DFT results

- BaGaF₅ in P2₁2₁2₁, #19, gallium self-interstitial (Gaᵢ), Δμ at the growth limit of lowest defect ΔHf: r2SCAN with HSE06 band edges (remark: further charges may be stable) charge-state +3 formation energy (EF at the VB maximum) -11.48 eV, charge-state +2 formation energy (EF at the VB maximum) -6.85 eV, charge-state +1 formation energy (EF at the VB maximum) -2.22 eV